Calculated properties

amorphous oxide with a metal composition of In:Ga:Zn = 2:1:2, Zn atom (neighbours O at 1.90, 1.92 and 1.94 Å; nearest metal Zn at 2.77 Å; 2.52 Å from the defect) at an O vacancy (charge +2; the missing O was bonded to 2 In and 1 Zn; nearest metals In at 2.2 Å, In at 2.3 Å, Zn at 2.5 Å, Zn at 2.9 Å and Ga at 3.5 Å) | HSE06 ΔSCF on r²SCAN geometries (remark: not checked against measurements; a learned potential made the glass; without the cell's charged background, about 0.2 eV higher per unit of positive charge) | core-level Zn 2p binding-energy shift (relative to its element's mean in the defect-free film) 1.25 eV
Si(100)-(2×1), with one H on each dimer atom, band of the Si-H stretch of SiH bonded to three Si (the 2nd highest in wavenumber of 3 such; 2 modes per cell) at the reacting site after the step Si-H* + Ir(acac)3 → Si-Ir(acac)2* + Hacac, 1.2 nm² cell | DFT (PBEsol) (remark: the product may have lower forms) | harmonic wavenumber (intensity-weighted mean) 2128 cm-1
aluminium nitride, pair made of Be incorporated on the Al sublattice and a N vacancy defect (BeAl–VN), charge -1, spin 1/2, about Cs symmetry, nucleus: N with 4 Al at 1.86 to 1.94 Å, 4.78 Å from the atom with the most spin, mean of 2 alike | r²SCAN on HSE06 geometries | net spin on the atom (in its Voronoi cell) 0.052 electrons
Al(CH3)3 adsorbed on Ru(0001) precovered with 1.3 hfac per nm², 1.59 nm² cell, hfac: hexafluoroacetylacetonate | rev-vdW-DF2 (remark: an adsorbed state may be short-lived) | net Bader charge on the adsorbate 0.54 e | work function change on adsorption -0.54 eV | highest harmonic wavenumber of the adsorbate 3058 cm-1